First-principles data

transition-state theory on optB88-vdW//r2SCAN+rVV10 predicts that the reaction Ru(tmm)(CO)3 → Ru(tmm)(CO)2* + CO* (Ru(tmm)(CO)3 = tricarbonyl(trimethylenemethane)ruthenium) at a full inhibitor layer of 3-hexyne (bound by hexyne → C6H9* + ½ H2; 3.2 per nm²) on bare Ru(0001) surface (1.57 nm² supercell, gas pressure 10 Pa) (remark: not checked against measurements; with estimated vibrations) has a log10 of the surface reaction rate constant relative to the adsorbed state, k in s⁻¹, T = 250 °C of -5.2. transition-state theory on HSE06-D3(BJ)//r2SCAN+rVV10 gives the reaction N-H* + Ru(tmm)(CO)3 → N-Ru(CO)3(tmm·H)* (Ru(tmm)(CO)3 = tricarbonyl(trimethylenemethane)ruthenium) at a full inhibitor layer of acetic acid (bound by AcOH + NH2* → C2H3O2* + NH3; 4.3 per nm²), less one molecule per cell, on a-Si3N4 slab terminated by NH2 (4.3 nm⁻²) and NH (4.3 nm⁻²) (1.16 nm² supercell, gas pressure 10 Pa) (remark: not checked against measurements; from a constrained structure, not a true saddle; its edge-sharing tetrahedra may be unusually reactive; one patch of a glass that a learned potential made; the slab has a lower form; the true top may be higher; with estimated vibrations) a log10 of the surface reaction rate constant relative to the adsorbed state, k in s⁻¹, T = 250 °C of -1.9. transition-state theory on ωB97M-V//r2SCAN+rVV10 gives the reaction O-[C6H15Si]* + HfCp(NMe2)3 → O-Hf(C5H5)(NMe2)2* + [C6H15Si]NMe2 (HfCp(NMe2)3 = (cyclopentadienyl)tris(dimethylamido)hafnium) at a full inhibitor layer of butyl(dimethylamino)dimethylsilane (bound by SiMe2(nBu)(NMe2) + H* → SiC6H15* + C2H7N; 2.1 per nm²) on amorphous SiO2 with 4.1 OH per 100 Å² of surface (1.45 nm² supercell, gas pressure 10 Pa) (remark: not checked against measurements; a higher saddle may lie on the way; from a constrained structure, not a true saddle; one patch of a glass that a learned potential made; the slab has a lower form; with estimated vibrations) a log10 of the surface reaction rate constant relative to the adsorbed state, k in s⁻¹, T = 250 °C of -17.4. transition-state theory on rev-vdW-DF2//r2SCAN+rVV10 gives the reaction [C6H6N]* + HfCl4 → Cl* + [C6H6N]HfCl3 at a full inhibitor layer of aniline (bound by aniline → C6H6N* + ½ H2; 4.5 per nm²) on pristine (100) surface of TiN (1.78 nm² supercell, gas pressure 10 Pa) (remark: not checked against measurements; from a constrained structure, not a true saddle; the constraint may raise the top; with estimated vibrations) a log10 of the surface reaction rate constant relative to the adsorbed state, k in s⁻¹, T = 250 °C of -4.1. transition-state theory on ωB97M-V//r2SCAN+rVV10 gives the reaction O-H* + Hf(NMe2)4 → O-Hf(NMe2)3* + HNMe2 (Hf(NMe2)4 = tetrakis(dimethylamido)hafnium) at a full inhibitor layer of benzenethiol (bound by PhSH + OH* → C6H5S* + H2O; 4.2 per nm²), less one molecule per cell, on amorphous HfO2 with 6.7 OH per 100 Å² of surface (1.19 nm² supercell, gas pressure 10 Pa) (remark: not checked against measurements; a surface atom is drawn up, over an unknown barrier; from a constrained structure, not a true saddle; one patch of a glass that a learned potential made; with estimated vibrations) a log10 of the surface reaction rate constant relative to the adsorbed state, k in s⁻¹, T = 250 °C of -5.8. transition-state theory on rev-vdW-DF2//r2SCAN+rVV10 predicts that the reaction MoO2(acac)2 → MoO(acac)2* + O* (MoO2(acac)2 = bis(acetylacetonato)dioxomolybdenum) at a full inhibitor layer of butanethiol (bound by BuSH → C4H9S* + ½ H2; 5.9 per nm²), less one molecule per cell, on bare Mo(110) surface (1.54 nm² supercell, gas pressure 10 Pa) (remark: not checked against measurements; from a constrained structure, not a true saddle; the inhibitors move aside, over an unknown barrier; the top may be a constrained point on the way into the layer; with estimated vibrations) has a log10 of the surface reaction rate constant relative to the adsorbed state, k in s⁻¹, T = 250 °C of -13.9. transition-state theory on optB88-vdW//r2SCAN+rVV10 predicts that the reaction [C4H12NSi]* + Mo(cht)(CO)3 → [C4H12NSi]Mo(cht)(CO)2* + CO (Mo(cht)(CO)3 = tricarbonyl(cycloheptatriene)molybdenum) at a full inhibitor layer of bis(dimethylamino)dimethylsilane (bound by SiMe2(NMe2)2 + H* → SiC4H12N* + C2H7N; 1.8 per nm²), less one molecule per cell, on amorphous Al2O3 with 7.2 OH per nm² (1.11 nm² cell, gas at 10 Pa) (remark: not checked against measurements; from a constrained structure, not a true saddle; one patch of a glass that a learned potential made; the constraint may raise the top; the slab has a lower form; with estimated vibrations) has a log10 of the surface reaction rate constant relative to the adsorbed state, k in s⁻¹, T = 250 °C of -5.2. transition-state theory on optB88-vdW//r2SCAN+rVV10 gives the reaction OctPO3H2 → C8H18O3P* + H* (by C-H scission; OctPO3H2 = octylphosphonic acid) on bare W(110) surface (1.48 nm² supercell, gas pressure 10 Pa) (remark: r2SCAN+rVV10 missed its lab check on sticking probabilities; crowded by its periodic images; with estimated vibrations) a log10 of the surface reaction rate constant relative to the adsorbed state, k in s⁻¹, T = 250 °C of 5.7.